DFT results

t-zirconia(100) surface, 5.4 Å thin film
functional: BLYP
remark: doubtful: it includes the strain energy of another functional's geometry
surface energy: 1.4 J/m²
observed: ZrO2 (tetragonal, P42/nmc): mean surface energy 0.9 J/m² (powder, nanostructure, surface enthalpy, nanocrystalline, area from XRD crystallite size, oxide melt solution calorimetry)

fcc palladium, neutral interstitial Pd (Pdᵢ), supercell size: 27 atoms, reference: pure elements
functional: DFT (r2SCAN)
defect formation energy: 6.1 eV

Pd₆Ge₂Si (No. 189)
functional: DFT-PBE
density of states within about 0.2 eV of the Fermi level: 0.258 states/eV per atom

Li₃PSe₄ (lithium tetraselenophosphate) (No. 121)
functional: DFT-PBE
lattice constant a: 5.969 Å
lattice constant c: 10.61 Å

Ir₃WO₈ (No. 148)
functional: revPBE
density of states within about 0.4 eV of the Fermi level: 0.317 states/eV per atom

Mg2CdZn3O6 (P31m), (10-10) surface, 14.9 Å film
functional: DFT (LDA)
remark: doubtful: it includes the strain energy of another functional's geometry
surface energy: 1.5 J/m²

LuGaO3 (C2/m), (001) surface, 11.9 Å film
functional: DFT (r2SCAN)
calculated band gap: 2.2 eV

MgCdZn2Si2O8 (C2/m)
functional: DFT (r2SCAN)
energy of formation: -2.3 eV per atom